NiFe in I41/amd, (001) surface, 12.4 Å film by PBEsol (remark: doubtful) => DOS near E$_F$ (about ±0.2 eV) 1.053 states/eV per atom, degree of spin polarisation around E$_F$ -67.88 %
cubic ScTaRuFe (110) in F$\bar{4}$3m, No. 216, 6.6 Å thick film by PBEsol => work function φ 4.32 eV